Computed values

* orthorhombic Cu3Ge: PBEsol magnetic moment 0.0 μB/atom
* CaHg2O2 (space group R-3m, no. 166): r²SCAN magnetic moment 0.0 μB/atom
* Tm5Mg2S8 (space group I4/mmm): r²SCAN (remark: 4f moments left out) magnetic moment 0.0 μB/atom
* InS (space group P2/m, no. 10): r²SCAN magnetic moment 0.0 μB/atom